Computed values

compound, space group, system, method, result, measured
Sm3Rh2Ge3, Cmcm, -, r2SCAN, density 8.64 g/cm³; energy above competing phases 10 meV/atom; states at Fermi level 0.50 per eV per atom, -
Ti2NiB2, "Cmmm, no. 65", -, r2SCAN, density 5.59 g/cm³; energy above competing phases 24 meV/atom; cohesive energy 6.07 eV/atom; states at Fermi level 0.61 per eV per atom, -
ordered InAs0.25P0.75, "I-42m, no. 121", -, r2SCAN, density 4.93 g/cm³; energy above competing phases 3 meV/atom; cohesive energy 3.21 eV/atom, -
In2V2O7, "C2/m, no. 12", -, r²SCAN+U, density 5.02 g/cm³; energy above competing phases 26 meV/atom, -
CuHgTe2, "I-42d, no. 122", -, r2SCAN, density 7.30 g/cm³; energy above competing phases 30 meV/atom; cohesive energy 2.34 eV/atom; states at Fermi level 0.62 per eV per atom, -
LiHfPd, P4/nmm, -, r2SCAN, density 9.47 g/cm³; energy above competing phases -19 meV/atom; cohesive energy 4.50 eV/atom; states at Fermi level 0.34 per eV per atom, -
Li2BiTe3, "P-1, no. 2", -, r2SCAN, density 5.48 g/cm³; energy above competing phases 79 meV/atom; cohesive energy 2.67 eV/atom, -
CaTh3N4, "Pm-3m, no. 221", -, r²SCAN+rVV10, density 9.86 g/cm³; energy above competing phases 15 meV/atom; cohesive energy 6.79 eV/atom; states at Fermi level 0.24 per eV per atom, -
NdRuSi3, "I4mm, no. 107", -, r²SCAN+rVV10, density 6.25 g/cm³; energy above competing phases 13 meV/atom; states at Fermi level 0.34 per eV per atom, -
Nb5Pd4As4, "I4/m, no. 87", -, PBEsol, density 9.62 g/cm³; energy above competing phases 64 meV/atom; states at Fermi level 0.47 per eV per atom, -
AgIr(SO4)2, "C2/m, no. 12", -, r²SCAN+rVV10, density 5.59 g/cm³; energy above competing phases -4 meV/atom; cohesive energy 4.42 eV/atom, -
GdRhZn4, "P-6m2, no. 187", -, r²SCAN+rVV10, density 8.73 g/cm³; energy above competing phases 31 meV/atom; cohesive energy 3.25 eV/atom; states at Fermi level 0.51 per eV per atom, -
Mg2Rh5GeB2, P4/mbm, -, r2SCAN, density 8.62 g/cm³; energy above competing phases -102 meV/atom; cohesive energy 5.37 eV/atom; states at Fermi level 0.19 per eV per atom, -
Ca3SbBO3, "P63/mmc, no. 194", -, r²SCAN+rVV10, density 3.47 g/cm³; energy above competing phases -37 meV/atom; cohesive energy 5.67 eV/atom, -
Sr2LuRuO6, P21/c, -, r2SCAN, density 6.81 g/cm³; energy above competing phases -43 meV/atom; cohesive energy 5.87 eV/atom, -
CaCr2Se4, "P2/m, no. 10", -, r2SCAN, density 4.77 g/cm³; energy above competing phases 32 meV/atom; cohesive energy 3.97 eV/atom, -
Ca3Cd, "Pnma, no. 62", treated as non-magnetic, r2SCAN, density 2.64 g/cm³; cohesive energy 2.02 eV/atom; states at Fermi level 0.955 per eV per atom, -
TaCo4Al3, "I4/mmm, no. 139", -, r2SCAN, density 8.47 g/cm³; energy above competing phases 26 meV/atom; cohesive energy 5.20 eV/atom; states at Fermi level 0.25 per eV per atom, -
TiNbB3, "Cmcm, no. 63", -, r2SCAN, density 5.93 g/cm³; energy above competing phases 19 meV/atom; cohesive energy 6.93 eV/atom; states at Fermi level 0.15 per eV per atom, -
NaCl-type strontium oxide, -, -, r2SCAN, density 5.01 g/cm³; cohesive energy 5.29 eV/atom, "density 5.1 g/cm³ (cubic, 298 K), cohesive energy 5.2 eV per atom (atomization enthalpy at 298 K, from measured heats, thermochemical cycle)"
Ac6PtTe5, "C2/m, no. 12", -, vdW-DF-cx, density 8.52 g/cm³; energy above competing phases 1 meV/atom; states at Fermi level 0.46 per eV per atom, -
Mn2VGa, "P4/mmm, no. 123", -, r2SCAN, density 6.91 g/cm³; energy above competing phases 21 meV/atom; cohesive energy 3.78 eV/atom; states at Fermi level 0.30 per eV per atom, -
LiAl3P2Se2, "P-4m2, no. 115", -, r2SCAN, density 2.94 g/cm³; cohesive energy 4.02 eV/atom, -
Heusler Co2NbAl, -, -, r2SCAN, density 7.55 g/cm³; energy above competing phases -123 meV/atom; cohesive energy 5.33 eV/atom; states at Fermi level 0.20 per eV per atom, -
BaMg2P2, "P-3m1, no. 164", -, r²SCAN+rVV10, density 3.31 g/cm³; energy above competing phases -120 meV/atom; cohesive energy 3.72 eV/atom, -
Zr5Ge2As2, "Cmce, no. 64", -, PBEsol, density 7.31 g/cm³; energy above competing phases -28 meV/atom; states at Fermi level 0.31 per eV per atom, -
heterosite ferric phosphate, -, -, r²SCAN+U, density 3.64 g/cm³; energy above competing phases -22 meV/atom, "density 3.672 g/cm³ (heterosite, calculated from X-ray cell)"
In5Te, "Cm, no. 8", -, r²SCAN+rVV10, density 6.85 g/cm³; energy above competing phases 64 meV/atom; cohesive energy 2.69 eV/atom; states at Fermi level 0.40 per eV per atom, -
silicon pyrophosphate, "P63/m, no. 176", -, r²SCAN+rVV10, density 2.93 g/cm³; energy above competing phases 12 meV/atom; cohesive energy 5.73 eV/atom, "SiP2O7 (AIII, monoclinic, P21/c): density 3.046 g/cm³ (single crystal, X-ray density, X-ray diffraction)"
NaAgCdSe2, "P3m1, no. 156", -, r2SCAN, density 5.51 g/cm³; energy above competing phases 16 meV/atom; cohesive energy 2.75 eV/atom, -
α-LiMgP, -, -, r2SCAN, density 1.92 g/cm³; energy above competing phases -89 meV/atom; cohesive energy 3.13 eV/atom, -
LiCaAsO4, "Cmcm, no. 63", -, r2SCAN, density 3.50 g/cm³; energy above competing phases 31 meV/atom; cohesive energy 4.87 eV/atom, -